the reactant complex of the gas-phase reaction CoCp(CO) + Si(OH)(OSiH3)3 → CoH(OSi(OSiH3)3)Cp(CO), triplet; second reactant: a molecular model of a lone silanol; surface modeled: silica
functional: ωB97X-D3(BJ)
net spin population on the first reactant's atoms: 1.91

pre-reaction complex of the gas-phase ligand exchange MoOCl$_3$ + AlH$_3$ → MoH(O)Cl$_2$ + AlH$_2$Cl, doublet spin state
functional: ωB97X-D3(BJ)
net spin population on the first reactant's atoms: 0.99

reactant complex of the gas-phase insertion Co(tmeda)Cl2 + SiCl2 → Co(SiCl3)(tmeda)Cl, quartet; tmeda: tetramethylethylenediamine
functional: ωB97X-D3(BJ)
net spin population on the first reactant's atoms: 2.92

the reactant complex of the gas-phase abstraction IrH(CO)4 + OH → Ir(CO)4 + H2O, doublet
functional: ωB97X-D3(BJ)
net spin population on the first reactant's atoms: 0.55